| Formula | Symmetry | experiment | Method | Result |
|---|---|---|---|---|
| AlInZnZr | Pmmm | - | r2SCAN | density 6.75 g/cm³; energy above competing phases 30 meV/atom; states at Fermi level 0.25 per eV per atom |
| Ga2GeMgPt2 | P-4m2 | - | r2SCAN | density 9.70 g/cm³; energy above competing phases 15 meV/atom; cohesive energy 4.40 eV/atom; states at Fermi level 0.38 per eV per atom |
| LaRh2Ge7 | P4mm | - | r2SCAN | density 6.96 g/cm³; energy above competing phases 176 meV/atom; cohesive energy 4.53 eV/atom; states at Fermi level 0.34 per eV per atom |
| half-Heusler AlLiSi | - | - | r2SCAN | density 1.99 g/cm³; energy above competing phases -102 meV/atom; cohesive energy 3.53 eV/atom |
| La3NTl | Pm-3m | - | r2SCAN | density 7.80 g/cm³; energy above competing phases -108 meV/atom; cohesive energy 4.72 eV/atom; states at Fermi level 0.44 per eV per atom |
| Ge4I2Te3 | Cm | - | optB88-vdW | density 5.52 g/cm³ |
| GeSe4Tl2Zn | I-42m | - | r2SCAN+rVV10 | density 6.94 g/cm³; energy above competing phases -5 meV/atom; cohesive energy 3.19 eV/atom |
| BiLa2 | I4/mmm | - | r2SCAN+rVV10 | density 7.98 g/cm³; energy above competing phases -30 meV/atom; cohesive energy 4.60 eV/atom; states at Fermi level 0.85 per eV per atom |
| CsCuO | Cmcm | - | r2SCAN+rVV10 | density 4.75 g/cm³; cohesive energy 3.61 eV/atom |
| K4HCl2 | R-3m | - | r2SCAN+rVV10 | density 1.61 g/cm³; energy above competing phases 39 meV/atom; cohesive energy 2.59 eV/atom; states at Fermi level 0.11 per eV per atom |
| AsHf2SiTe2 | P-4m2 | - | r2SCAN+rVV10 | density 8.63 g/cm³; energy above competing phases 40 meV/atom; cohesive energy 5.22 eV/atom; states at Fermi level 0.21 per eV per atom |
| Ru2P | Fm-3m | Ru2P (Pnma): density = 9.855 g/cm³ (x-ray) | PBEsol | density 9.36 g/cm³; states at Fermi level 1.19 per eV per atom |